loss of H from the side group of cyclo[C(C(CH3)2)CH(O)CHC(CH2)CHCH]* to the surface, giving cyclo[C(C(CH2)(CH3))CH(O)CHC(CH2)CHCH]* + H*, on Ru(0001)
functional: optB88-vdW//rev-vdW-DF2
remark: the same calculation in rev-vdW-DF2 missed its lab check
barrier height from the adsorbed reactant to the transition state: 0.09 eV